We ran SCAN on ordered CsSnBr1.5ClI0.5 (#38) (remark: doubtful: it includes the strain energy of another functional's geometry) and found that its energy of mixing ΔE_mix (reference states: Cs2Sn2Cl5I and Cs2Sn2Br5I, both in space group Amm2) is 3.704 meV atom⁻¹. When ordered CsSnBrCl1.5I0.5 (#38) is calculated with SevenNet-l3i5 (machine-learned potential) (remark: doubtful: the cell and its end members may not have kept one structure), the energy of mixing ΔE_mix (reference states: Cs2Sn2Cl5I and Cs2Sn2Br5I, both in space group Amm2) is -2.980 meV atom⁻¹.